[r2SCAN] CaSeO4 in Cmce: highest mode slope = 6.4 cm-1/GPa, highest mode Gruneisen parameter = 0.47, least Gruneisen parameter of modes from 50 cm-1 = -1.2, bulk modulus = 68 GPa